At the r2SCAN level, AlTlRbF5 (Pmmm, no. 47) shows a total magnetic moment per atom of 0.0 μB/atom. At the PBE level, Rh2BaSi2 (I4/mmm, no. 139) shows a total magnetic moment per atom of 0.0 μB/atom. At the r2SCAN level, Mn3Ni3As2 (R3m) (remark: the magnetic order is undecided) shows a total magnetic moment per atom of 0.0 μB/atom. According to HSE06, SrGeTeO6 (P312, no. 149) has a total magnetic moment per atom of 0.0 μB/atom. At the r2SCAN level, Li3Al2H12B (C2, no. 5) shows a total magnetic moment per atom of 0.0 μB/atom. According to r2SCAN+U, MnBr2 (C2/m, no. 12) has a total magnetic moment per atom of 0.6 μB/atom. At the PBEsol level, Au3Rb5S4 (C2, no. 5) shows a total magnetic moment per atom of 0.0 μB/atom. According to HSE06, antiperovskite Li3OCl has a total magnetic moment per atom of 0.0 μB/atom.